- WGeSi, (100) film, about 8 Å thick, with V for the outermost Ge: LDA work function 4.67 eV
- MoSnS4 [Cm, #8], two-dimensional (2D) nanosheet, 1 layer: PBE+D3(BJ) work function 5.89 eV
- InAgAu (110) [F-43m, #216], 11.3 Å film: PBEsol work function 4.40 eV
- CuAl (100) [C2/m, #12], 4.3 Å film: LDA work function 4.64 eV
- VHfSe4 [P2/m, #10], two-dimensional (2D) nanosheet, 1 layer: PBE work function 5.35 eV
- Ta4NbC5 [C2/m], (100) surface, 9.1 Å film: vdW-DF-C09 work function 4.05 eV
- L12 AuCu3 (111), 6.6 Å film: PBE work function 4.93 eV
- Ti2HfCN2 [Imm2], (010) surface, 8.7 Å film: LDA work function 3.41 eV